Q: What does transition-state theory on rev-vdW-DF2//r2SCAN+rVV10 give for the etch step (*O)3SiBr + HF(g) → (*O)3SiF + HBr(g) (HF replacing Br) on α-cristobalite SiO2(101) surface with 4.9 single silanols/nm² (1.63 nm² supercell) (remark: r2SCAN+rVV10 missed its lab check on barriers)?
A: The log10 of the rate constant of crossing the barrier in s⁻¹ (from the adsorbed state, 25 °C) is -13.3, the log10 of the rate constant of crossing the barrier in s⁻¹ (from the adsorbed state, 250 °C) is -2.3 and the log10 of the rate constant of crossing the barrier in s⁻¹ (from the adsorbed state, 600 °C) is 3.6.